Calculated properties

[HSE06 hybrid DFT] Ba2Y2TeSe3H2 [Fmmm, #69]: mixing energy relative to BaYSe2H and BaYTe2H in the P4/mmm structure = 13.23 meV per atom